Calculated properties

monoclinic Co15AgB16 [Cm, No. 8] by r2SCAN -> mass per unit volume 7.75 g/cm³, ΔE vs. competing phases 93 meV/atom, cohesion energy 5.58 eV/atom, N(EF) 0.21 per eV per atom
CuAlP2S6 [R3] by r²SCAN+rVV10 (remark: no self-trapped carrier was found) -> hole self-trapping energy 0.00 eV
cubic CdPd3O4 [Pm-3n, No. 223] by r2SCAN -> bulk modulus 193 GPa
rhombohedral Ba16Zr3Ti12IrO48 [R3m, No. 160] by r2SCAN -> atomic volume 13 Å³/atom
monoclinic Ag2HgGeS4 [Pc, No. 7], neutral Ag-site vacancy, Ag-rich growth conditions by r2SCAN -> E_form 0.9 eV
Li24AuNb7O32 [R3m] by r2SCAN -> mass per unit volume 4.27 g/cm³, ΔE vs. competing phases 12 meV/atom, cohesion energy 5.22 eV/atom
BiFeO3 [P4mm] by r²SCAN+U -> calculated minimum direct band gap 2.37 eV
beta-FeP4 [C2/c] by r2SCAN -> formation energy per atom -0.4 eV/atom